{"formula": "a-HfO₂ with a surface OH coverage of 6.7 per nm²", "case": "reaction OH* + BuCCH → C6H9* + H2O (BuCCH = 1-hexyne), 1.19 nm² of surface per supercell", "xc": "r²SCAN+rVV10", "remark": "one patch of a glass that a learned potential made", "transition-state Bader charge of the reacting Hf atom [e]": 2.71, "transition-state Bader charge of the reacting O atom [e]": -1.25, "transition-state Bader charge of the reacting C atom [e]": -0.13, "transition-state Bader charge of the reacting H atom [e]": 0.52}